{"formula": "Cs2HgGeTe4", "sg": "I-42m, #121", "xc": "full matrix elements in PBEsol, on HSE06's bands", "μ_n computed using full matrix elements [cm² V⁻¹ s⁻¹]": 84}